First-principles data

| formula | symmetry | system | functional | remark | Em along [010] (no ZPE) [eV] | Em along [010] (incl. r2SCAN ZPE) [eV] |
|---|---|---|---|---|---|---|
| rhodium silicide | No. 62 | Br_i migration, host Si pushed off its site and replaced by Br in the relaxed initial state | r2SCAN+rVV10 on rescaled r2SCAN geometries | not checked against measurements; the lowest interstitial has a host atom off its site, which may take a high barrier to reach; the small cell strains the interstitial, raising its energy; the small cell strains the saddle, raising its energy; a lower path may have been missed | 2.22 | 2.21 |